AgTl2TaO4 (Cm)
functional: TPSS
calculated minimum direct energy gap: 2.525 eV

indium tantalum oxide (InTaO4) (No. 88)
functional: evGW@r2SCAN
calculated minimum direct energy gap: 4.693 eV